Simulation summary

tin ditelluride (SnTe$_2$) [Fd$\bar{3}$m]
functional: r²SCAN
density of electronic states g(E) within roughly 0.4 eV on either side of the Fermi level: 0.548 states/eV per atom

Ti$_2$TaC$_2$Si [P$\bar{6}$m2]
functional: LAK
density of electronic states g(E) within roughly 0.4 eV on either side of the Fermi level: 0.350 states/eV per atom

W3ReS8 [Pmm2]
functional: r2SCAN+D3(BJ)-ATM
density of electronic states g(E) within roughly 0.4 eV on either side of the Fermi level: 0.211 states/eV per atom

Al$_2$Zr$_4$CN [P$\bar{3}$1m]
functional: PBE
density of electronic states g(E) within roughly 0.4 eV on either side of the Fermi level: 0.358 states/eV per atom